Simulation summary

We ran HSE12s on the (11-20) surface of ScPt4Al3 [R-3m] (6.4 Å film) and found that its computed band gap is 0.00 eV.
When a P_Cu center in cubic Cu₃AsS₄ [P-43m, cubic] (on 1 of 12 sublattice sites) is calculated with r2SCAN meta-GGA, the density of states within about 0.4 eV of the Fermi level is 0.334 states/eV per atom.
We ran r2SCANh on a neutral Te-on-Se antisite (site 3 of 3) in Hf5S5Se3Te2 [Cm] (30-atom cell) and found that its computed widest gap near the Fermi level is 0.671 eV and its computed gap between filled and empty levels is 0.671 eV.
We ran GGA-PBEsol on tetragonal MnIr₄ (0 0 1) [I4/m, tetragonal] (5.7 Å slab) (remark: not the ground state) and found that its work function is 5.30 eV.
When the (100) surface of Hf2Zr3Rh3 [Immm] (6.8 Å film) is calculated with GGA-PBEsol, the density of states within about 0.2 eV of the Fermi level is 1.138 states/eV per atom.
We ran HSE06 hybrid DFT on a film, in (110) orientation, of LaIn (thickness ≈ 14 Å) and found that its computed band gap is 0.00 eV.
We ran r2SCAN meta-GGA on a neutral Heᵢ center in tetragonal La₂Ir₄InAs₃ [P-4m2, tetragonal] (30-site supercell, all Δμ = 0 relative to the elemental phases) and found that its formation energy is 1.96 eV.
We ran PBEsol+D3(BJ) on monoclinic bismuth dioxide (0 0 1) [C2/c, monoclinic] (6.6 Å slab) and found that its work function is 5.15 eV.